PBEsol run on LiNbCl6 [R-3], ε_[0001] = -0.8%, uniaxial finished: lattice constant a = 6.167 Å, lattice constant c = 16.61 Å, density = 2.847 g/cm³, mean distance to the nearest neighbour = 2.376 Å, shortest distance from Nb to its first shell of neighbours = 2.351 Å, longest distance from Nb to its first shell of neighbours = 2.351 Å
PBE run on B2 MgPd finished: density of states within about 0.2 eV of the Fermi level = 0.426 states/eV per atom
PBEsol run on ordered ZnS0.75Se0.25 [P3m1], ε_[11-20] = -2%, uniaxial finished: mean transverse strain = 0.589 %
PBE run on ordered ZnS0.5Se0.5 [P3m1], biaxially strained by +1% in the (0001) plane finished: volume = 22 Å³ per atom
PBE0@PBE run on SrBiO2I [Cmcm], biaxially strained by +1% in the (010) plane finished: computed smallest direct gap = 4.923 eV
LDA run on Sr2CuAsO6 [Fm-3m] finished: density of states within about 0.2 eV of the Fermi level = 0.541 states/eV per atom
LDA run on SnAlS2F [P4/mmm] finished: shear modulus (Hill average) = 64.47 GPa, Young's modulus (Hill average) = 158.8 GPa, elastic constant C11 = 185.4 GPa, elastic constant C12 = 67.07 GPa, elastic constant C13 = 40.38 GPa, elastic constant C33 = 220.6 GPa
PBE+U run on Ag2Cr3SbO8 [R-3m] finished: lattice constant a = 6.278 Å, lattice constant c = 15.54 Å
LDA run on TaReS2Se2 [P-6m2] finished: density of states within about 0.2 eV of the Fermi level = 0.760 states/eV per atom, largest spin moment on one atom = 0.006 μB
r²SCAN run on Mg4SnSiO8 [F-43m] (remark: doubtful) finished: hole mass (harmonic mean over directions) = 3.482 m_e
PBEsol+D3(BJ) run on epsilon-InSe [P-6m2] finished: elastic constant C33 = 64.95 GPa, elastic constant C44 = 17.07 GPa
Stillinger-Weber (force field) run on ordered HgS0.8Se0.2 [I-4m2] finished: bulk modulus = 65 GPa